{"compound": "Li4GeO4", "space_group": "Cmcm, #63", "method": "DD-RSH-CAM", "calculated bandgap energy [eV]": 8.41}
{"compound": "Hf2Zr7(10-10) surface", "space_group": "P-62m, #189", "system": "7.5 Å film", "method": "DFT-PBEsol", "calculated bandgap energy [eV]": 0.00}
{"compound": "Ag2GaAl4(11-20) surface", "space_group": "R-3m, #166", "system": "7.5 Å film", "method": "DFT-PBEsol", "surface energy γ [J/m2]": 0.97}
{"compound": "Ca6GeO8", "space_group": "Fm-3m", "system": "neutral O interstitial, 30-atom cell, from the pure elements", "method": "DFT-PBEsol", "formation energy E_f [eV]": 0.42}
{"compound": "Zr3InN", "space_group": "Cmcm, #63", "system": "neutral In vacancy, 30-atom cell, from the pure elements", "method": "LAK", "remark": "doubtful: it includes the strain energy of another functional's geometry", "formation energy E_f [eV]": 2.58}
{"compound": "Hf3Ir3GaGe2", "space_group": "P-62m", "system": "(10-10) surface, 16.9 Å film", "method": "DFT-HSE06", "E_vac − E_F [eV]": 4.13}
{"compound": "W2Mo(100) surface", "space_group": "I4/mmm, #139", "system": "11.0 Å film", "method": "DFT (LDA)", "electronic density of states near the Fermi level (within about 0.2 eV) [states/eV per atom]": 0.950}
{"compound": "Sc3Sb2Te", "system": "(010) film, about 12 Å thick ({110} on the underlying cubic axes)", "method": "DFT-PBEsol", "E_vac − E_F [eV]": 4.08}
{"compound": "ZrSSe", "space_group": "Pm, #6", "system": "Nb replacing Zr (next to 4 S and 2 Se), 1 in 8", "method": "rVV10", "remark": "doubtful", "total magnetization of the cell [μ_B]": 1, "maximum spin magnetic moment on a single atom [μ_B]": 0.508}
{"compound": "Ni4CuIn", "space_group": "F-43m, #216", "system": "neutral O at an interstitial site, 24-atom cell, from the pure elements", "method": "DFT-r2SCAN", "remark": "not the ground state; doubtful", "formation energy E_f [eV]": -0.54}
{"compound": "Co3Cu", "space_group": "P3m1", "system": "Zn substituting for Cu (site 3 of 3), 16.7% Zn", "method": "DFT-r2SCAN", "electronic density of states near the Fermi level (within about 0.4 eV) [states/eV per atom]": 0.684, "electron spin polarization in an energy window around E_F [%]": -60.86, "total magnetization of the cell [μ_B]": 31.23, "maximum spin magnetic moment on a single atom [μ_B]": 1.823}
{"compound": "AgInSeTe(11-20) surface", "space_group": "R3m, #160", "system": "6.7 Å film", "method": "DFT (LDA)", "EA [eV]": 4.94}